MgZrO3 [R-3], (11-20) surface, 10.7 Å film by r2SCAN meta-GGA → ionization energy 6.57 eV